Within SevenNet-l3i5 (machine-learned potential), orthorhombic Hg3S2Se (Cmc21, no. 36) is found to have a polycrystalline shear modulus in the Voigt-Reuss-Hill approximation of 12.90 GPa, an isotropic Young's modulus in the Voigt–Reuss–Hill (VRH) scheme of 35.44 GPa, a Poisson's ratio from the Hill-averaged bulk and shear moduli of 0.374, a longitudinal wave speed cL in a polycrystal of 2.963 km s⁻¹, an isotropic aggregate VS of 1.331 km s⁻¹ and a Debye temperature ΘD from the average sound velocity of 146.6 K.